First-principles data

Compound	Theory	Remark	Segregation energy relative to the most stable site in bulk W (negative = favourable) [eV]
Si diffusion along the Σ17 (530)[001] symmetric tilt grain boundary in bcc W	DFT-PBEsol	the same calculation in r2SCAN missed its lab check	-1.05